First-principles data

* SnH(SiH3)⁻ + H dissociation channel of electron attachment to an isolated SnH2(SiH3) molecule: PBE0-D3(BJ)//ωB97X-D3(BJ) (remark: not checked against measurements) reaction threshold energy from thermochemistry at 0 K 0.50 eV
* gas-phase dissociative ionization e⁻ + Hf(OMe)4(AsH3) → Hf(OMe)4⁺ + AsH3 + 2 e⁻: PBE0-D3(BJ)//ωB97X-D3(BJ) (remark: not checked against measurements) reaction threshold energy from thermochemistry at 0 K 9.02 eV
* the gas-phase dissociative ionization e⁻ + Ti(iPr)Cl3 → TiCl3 + iPr⁺ + 2 e⁻: PBE0-D3(BJ)//ωB97X-D3(BJ) (remark: not checked against measurements) reaction threshold energy from thermochemistry at 0 K 9.30 eV
* gas-phase dissociative attachment (e + Fe(C4H6)(CO)3 → CO + Fe(C4H6)(CO)2⁻), ligand: butadiene: PBE0-D3(BJ)//ωB97X-D3(BJ) (remark: not checked against measurements; the double hybrid and the other functionals disagree) reaction threshold energy from thermochemistry at 0 K 0.12 eV